Compound  Space group  Case  Functional  Remark  Result
α-quartz SiO2(10-10) with 7.6 vicinal silanols per nm²  -  Cl atom (in Cl3Hf; bonded to Hf; accepting an H bond from O; one of 3 alike) of the adsorbed product of the step O-H* + HfCl4 → O-HfCl3* + HCl, θ = 0.76 nm⁻²  PBEsol ΔSCF on r2SCAN+rVV10 geometries  not checked against measurements; the product may have lower forms  Cl 2p3/2 core-level shift with respect to Hf-bound Cl in gaseous HfCl4 -1.62 eV
an α-In2Se3-type monolayer of In2S3  -  at +1% biaxial strain, relaxed from a polar start, fourfold metal below and sixfold above  LDA  not checked against measurements; another form is lower than the polar one  calculated electronic band gap 1.10 eV
gas-phase DEA reaction InBr3(CO) + e⁻ → InBr2(CO) + Br⁻  -  -  B2GP-PLYP-D3(BJ)//ωB97X-D3(BJ)  not checked against measurements  thermodynamic energy threshold E_thr at 0 K 0.02 eV
monolayer SnSe2 on monolayer HfSe2 in antiparallel AbC BaC stacking  -  stacking written from the bottom layer up, anion sites capitalized, lattice mismatch fully accommodated by strain  HSE06-D3(BJ) on r2SCAN+rVV10 geometries  not checked against measurements  electrostatic potential step Δφ across the slab (vacuum above minus below) -55.6 mV
gas-phase dissociative ionization e⁻ + MgEtCl → MgEt⁺ + Cl + 2 e⁻  -  -  r2SCAN-D4//ωB97X-D3(BJ)  not checked against measurements  thermodynamic energy threshold E_thr at 0 K 11.34 eV
gaseous Sr(O2CH)  -  name: (formato)strontium  binary-encounter-Bethe (BEB) theory on Hartree-Fock orbitals with an ωB97M-V threshold  not checked against measurements  8 eV total electron ionisation (EI) cross-section 2.40 Å²; 10 eV total electron ionisation (EI) cross-section 3.44 Å²; 12 eV total electron ionisation (EI) cross-section 4.09 Å²; 15 eV total electron ionisation (EI) cross-section 5.03 Å²; 20 eV total electron ionisation (EI) cross-section 6.27 Å²; 30 eV total electron ionisation (EI) cross-section 7.85 Å²
Cl⁺ fragment ion production via e⁻ + GeCl2(OH2) → GeCl(OH2) + Cl⁺ + 2e⁻ in the gas phase  -  -  PBE0-D3(BJ)//ωB97X-D3(BJ)  not checked against measurements  thermodynamic energy threshold E_thr at 0 K 17.14 eV
cubic Al2Lu  Fd-3m  vacancies created by randomly removing Lu atoms, 5.9 defects per 100 lattice sites, i.e. 18% of the Lu sublattice  r2SCAN on PBEsol geometries  -  N(E_F) 0.45 states/(eV atom)
beta-silicon nitride  -  Mg interstitial, charge +2, defect conc. 1E20 cm-3, w/o free-carrier scattering  PBEsol (partly with r2SCAN force constants) + T-matrix and Boltzmann transport  the same calculation in r2SCAN missed its lab check on dopants that give free carriers; the defect's scattering is probably a little low; this method makes the pure crystal's conductivity far too high; rough, as an atom is too loosely held to be harmonic  lattice thermal conductivity perpendicular to the c axis at 300 K 83.2 W/(m K); κ_ph(300 K) along c 184 W/(m K)
reaction [Ru(H2O)6]³⁺ + C3H4N2 ⇌ [Ru(C3H4N2)(H2O)5]³⁺ + H2O in aqueous solution  -  ligand, in any protonation state: pyrazole  PBE0-D3(BJ)/SMD//B3LYP-D4 with no outer waters  the same calculation in ωB97M-V/SMD missed its lab check; the method's mean absolute error on like measurements is 8.8 log units  base-10 logarithm of the binding constant K at 25 °C 11.3
boron-doped amorphous silica (4 B per 15 Si, Si30B8O72 supercell)  -  reaction Si-O + H2O → Si-OH + H-O of one molecule with one Si-O bond, for one representative 1.63 Å Si–O bond, attacked Si coordinated by 4 O, leaving O by 2 Si, Si–O–Si angle 140°  r2SCAN on r2SCAN+rVV10 geometries  not checked against measurements; the glass is a bond-switching model  reactant complex energy with respect to the isolated molecule and the empty glass -0.33 eV
amorphous Al2O3 with 7.2 OH per nm²  -  reaction OH* + pyrrole → NC4H4* + H2O, 1.11 nm² cell, gas at 10 Pa  transition-state theory on rev-vdW-DF2//r2SCAN+rVV10  this method missed its lab check on sticking probabilities; includes a surface proton's move; one patch of a glass that a learned potential made; other bonds change too; the slab has a lower form  Arrhenius activation energy of the surface reaction starting from the adsorbed state at 250 °C 0.97 eV; decadic logarithm of the rate coefficient in s⁻¹ for reaction out of the adsorbed state at 250 °C 2.2
amorphous Y2Si2O7  -  reaction Si-O + H2O → Si-OH + H-O of one molecule with one Si-O bond, at one 1.7 Å bond picked for a low product, with the attacked Si bonded to 4 O, and the leaving O to 2 Si and 1 Y at angles of 128° and 139° to the bond  r2SCAN on r2SCAN+rVV10 geometries  barely checked against measurements; a learned potential made the glass; other bonds change too; probably about 0.2 eV too low, to judge by coupled cluster on molecules; the search is unsure in glasses with a metal; the highest of 3 saddles; the H passes by way of another atom  transition-state energy relative to the gas-phase molecule and pristine glass 1.46 eV
Ti(C2H4)Br3(ads) → TiBr3(ads) + C2H4(ads) on γ-TiAl(110) with Al termination  -  -  r2SCAN+rVV10//rev-vdW-DF2  the same calculation in rev-vdW-DF2 missed its lab check; the slab's lower magnetic state isn't used  E_TS − E_IS, with the adsorbed reactant as initial state 0.64 eV
the reaction TiCpNCl* → TiCpCl* + N* on N/Ti-terminated TiN(100)  -  -  optB88-vdW//rev-vdW-DF2  the same calculation in rev-vdW-DF2 missed its lab check  E_TS − E_IS, with the adsorbed reactant as initial state 2.63 eV
otherwise H-covered Si(001)-2×1 with rebonded SB steps  -  reaction GeH4(g) → GeH3* + H* (dissociative adsorption) at the two atoms of the upper terrace's last dimer (bare Si and bare Si), 4.73 nm² cell  HSE06-D3(BJ)//r2SCAN+rVV10  not checked against measurements  precursor-state adsorption energy before reaction (negative = bound) -0.29 eV; reaction energy from separated reactants to product -2.47 eV
the reaction HCl* → Cl* + H* on Co/Si-terminated CoSi2(110)  -  -  rev-vdW-DF2  -  stretched Cl-H bond length in the TS geometry (bond breaking) 1.47 Å; magnitude of the TS imaginary frequency with the slab atoms held fixed 124 cm-1; transition-state net Bader charge of the adsorbate -0.22 e; ZPE difference between transition state and initial state -0.07 eV
gaseous Mn(MeCp)(CO)  -  name: carbonyl(methylcyclopentadienyl)manganese  B2GP-PLYP-D3(BJ)//ωB97X-D3(BJ)  not checked against measurements; spin-contaminated; an electronic state is unsure  electron affinity at the fixed neutral geometry 0.01 eV
amorphous indium gallium zinc oxide with an atomic ratio of In:Ga:Zn = 2:1:2  -  O atom (bonded to 2 In, 1 Ga and 1 Zn; to 2 In and 2 Zn without the defect; 3.59 Å from the defect) at interstitial H (charge +1; as a hydroxyl; nearest metals Ga at 2.3 Å, Zn at 2.4 Å, Ga at 2.5 Å, Ga at 2.9 Å and In at 3.3 Å)  r²SCAN  not checked against measurements; a learned potential made the glass; includes a lasting rearrangement of the glass; without the cell's charged background, about 0.2 eV higher per unit of positive charge; with the core hole its sign may differ  O 1s binding energy shift in the initial-state approximation, relative to the O mean in the pristine film 0.11 eV; initial-state chemical shift of the O 1s XPS binding energy from the same atom's defect-free value 0.38 eV
amorphous In-Ga-Zn oxide (In:Ga:Zn = 1:3:6)  -  O atom (neighbours Ga at 1.87 Å (which has 4 O), Zn at 1.90 Å (4 O), Zn at 1.95 Å (4 O), Zn at 2.21 Å (4 O)), defect-free, quenched sample 3  LAK ΔSCF on r2SCAN geometries  not checked against measurements; a learned potential made the glass  O 1s XPS binding energy shift vs. the mean over O atoms in the defect-free film 0.15 eV
cubic C (carbon)  Fd-3m  H on a lattice site, neutral charge state, spin S = 1/2, off-site relaxation of hydrogen  r²SCAN  -  on-site force constant of H along the softest direction 5.6 eV/Å²; on-site force constant of H along the intermediate principal axis 6.1 eV/Å²; maximum principal value of the onsite force-constant tensor Φ_ii of the hydrogen atom 32.3 eV/Å²
a-HfO2  -  reaction Hf-O + NH3 → Hf-NH2 + H-O of one molecule with one Hf-O bond, min. found across such bonds  r2SCAN on r2SCAN+rVV10 geometries  the same calculation in r2SCAN+rVV10 missed its lab check on reaction energies; a learned potential made the glass; the search is unsure in glasses with a metal; the attacked bond doesn't fully break  reaction energy ΔE referenced to the isolated molecule and the bare glass, negative if favorable -0.10 eV
bare W(110) surface  -  reaction acetone → C3H5O* + H* (by C-H scission), at a gas pressure of 10 Pa, in a 1.13 nm² simulation cell  transition-state theory on rev-vdW-DF2//r2SCAN+rVV10  this method missed its lab check on sticking probabilities; the adsorbed molecule has a nearly broken bond  Arrhenius activation energy of the surface reaction starting from the adsorbed state at 250 °C 0.37 eV; decadic logarithm of the rate coefficient in s⁻¹ for reaction out of the adsorbed state at 250 °C 9.6
gaseous Fe(OH)  -  name: hydroxoiron  ωB97M-V without VV10//ωB97X-D3(BJ)  a ground state's spin is unsure  dipole moment 1.12 D
gas-phase dissociation GaBr3(NCMe) → GaBr2(NCMe) + Br  -  NCMe: acetonitrile  B2GP-PLYP-D3(BJ)//ωB97X-D3(BJ)  not checked against measurements  bond dissociation energy at 0 K 3.81 eV
V_O in a TiN(001)/m-HfO2(010)/TiN(001) stack  -  in m-HfO2, 9.5 Å from the outermost atomic plane of the electrode at interface 1, coordinated by 4 Hf, 9.4×10¹³ cm⁻²  r²SCAN  one site in one model  defect charge state q at the Fermi level of the electrode 0.00 e; defect-induced gain in Bader electrons of the electrode 0.00; shortest distance between Hf atoms across the vacancy 3.35 Å
cubic Mo3Si (trimolybdenum silicide)  Pm-3n  F substituting for Si in an off-center position  r²SCAN  not checked against measurements  defect formation energy relative to the lowest-energy F site at the Mo-rich limit where a native defect becomes spontaneous 0.00 eV; defect formation energy relative to the lowest-energy F site at the Si-rich limit where a native defect becomes spontaneous 3.03 eV; relative formation energy of F (most stable site = 0) at chemical potentials midway between the two limits 1.08 eV
breaking of the Zr-O bond in a cluster model of ZrO2, ZrF3-OZr(OH)3, on reaction with F⁻ in the aqueous phase  -  3 additional explicit waters, etchant concentration 1 mol/L, via initial coordination of the entering group to the metal  PBE0-D3(BJ)/SMD//B3LYP-D4  this method missed its lab check; the metal has fewer neighbors than in many solids, so may react far more easily than its film; the metal may hold too few waters; ωB97M-V's barriers on metals are below measured ones; forms with a further bridge, which can be much lower, were left out  ΔG‡(25 °C, largest rise from reactants or any earlier minimum) 62.8 kJ mol⁻¹; log10 of the reaction rate per bond in 1/s from the Eyring equation at 25 °C with 1 M etchant 1.8
amorphous In-Ga-Zn oxide (In:Ga:Zn = 4:1:1)  -  In atom (with a share of the trapped electrons; neighbours O at 2.25, 2.25, 2.30 and 2.39 Å; nearest metal In at 3.01 Å; 3.86 Å from the defect) at interstitial H (charge -1; as a hydroxyl; nearest metals Ga at 2.5 Å, Zn at 2.7 Å, In at 2.7 Å, Zn at 3.1 Å and In at 3.2 Å)  r²SCAN  not checked against measurements; a learned potential made the glass; it may ionize in a larger cell; metals trap two of the electrons, and in HSE06 such forms are almost never as stable as charge +1; without the cell's charged background, about 0.2 eV higher per unit of positive charge; with the core hole its sign may differ  In 1s binding energy shift in the initial-state approximation, relative to the In mean in the pristine film 0.42 eV; initial-state chemical shift of the In 1s XPS binding energy from the same atom's defect-free value 0.17 eV
junction of (001)-oriented rock-salt ZrN with (111)-oriented face-centered cubic rhodium  -  listed bottom to top, common cell with 3:5 surface unit cells, peak strain 1.2%, successive crystals' close-packed directions rotated 14°  r²SCAN  an idealized interface  interlayer spacing (between the lower ZrN and the upper Rh) 2.61 Å; min. interfacial d(N-Rh) (bottom ZrN to top Rh) 3.04 Å; min. interfacial d(Zr-Rh) (bottom ZrN to top Rh) 2.61 Å
Ba-substituted perovskite SrTiO3 (3 Ba on Sr sites per 4 formula units)  -  lowest arrangement found, (110) film at 0% biaxial strain, space group Pm  LDA  not checked against measurements; for one orientation of the dopants  strain energy E_strain relative to the zero-stress cell -0.2 meV per formula unit; average in-plane stress σ_avg (> 0 for tension) 0.1 GPa
electron ionization of gaseous AuCl(CO) with neutral loss of AuCl to leave CO⁺ and 2 free electrons  -  -  B2GP-PLYP-D3(BJ)//ωB97X-D3(BJ)  not checked against measurements  thermodynamic energy threshold E_thr at 0 K 16.45 eV